{"compound": "C27H29NO6S", "space_group": "No. 1", "method": "r²SCAN+rVV10", "VB1–VB2 splitting [eV]": 0.65}
{"compound": "Lu2TlF7", "space_group": "No. 65", "method": "DFT (r2SCAN)", "VB1–VB2 splitting [eV]": 0.16}
{"compound": "glaserite-type K1.5Na0.5SeO4", "method": "DFT (r2SCAN)", "VB1–VB2 splitting [eV]": 0.00}
{"compound": "Li6GeI8", "space_group": "No. 225", "method": "r²SCAN+rVV10", "VB1–VB2 splitting [eV]": 0.66}
{"compound": "TaCuSr2O6", "space_group": "No. 12", "method": "DFT (r2SCAN)", "VB1–VB2 splitting [eV]": 0.08}
{"compound": "NbOF3", "space_group": "No. 113", "method": "r²SCAN+rVV10", "VB1–VB2 splitting [eV]": 0.00}
{"compound": "CsBrO3", "space_group": "No. 160", "method": "DFT (r2SCAN)", "VB1–VB2 splitting [eV]": 0.11}
{"compound": "Al2Ca3Sb4", "space_group": "No. 15", "method": "r²SCAN+rVV10", "VB1–VB2 splitting [eV]": 0.59}
{"compound": "AuSr2Sb", "space_group": "No. 225", "method": "r²SCAN+rVV10", "VB1–VB2 splitting [eV]": 1.02}
{"compound": "K2Se2", "space_group": "No. 189", "method": "r²SCAN+rVV10", "VB1–VB2 splitting [eV]": 0.00}
{"compound": "Zn2InO6P", "space_group": "No. 15", "method": "DFT (r2SCAN)", "VB1–VB2 splitting [eV]": 0.00}
{"compound": "In2TlRbBr8", "space_group": "No. 82", "method": "r²SCAN+rVV10", "VB1–VB2 splitting [eV]": 0.11}
{"compound": "ordered W0.5Mo0.5SeS", "space_group": "No. 164", "method": "r²SCAN+rVV10", "VB1–VB2 splitting [eV]": 0.10}
{"compound": "KLaFeC6N6", "space_group": "No. 163", "method": "DFT (r2SCAN)", "VB1–VB2 splitting [eV]": 0.00}
{"compound": "BaTe2", "space_group": "No. 15", "method": "r²SCAN+rVV10", "VB1–VB2 splitting [eV]": 0.15}
{"compound": "UNa2O4", "space_group": "No. 56", "method": "DFT (r2SCAN)", "VB1–VB2 splitting [eV]": 0.00}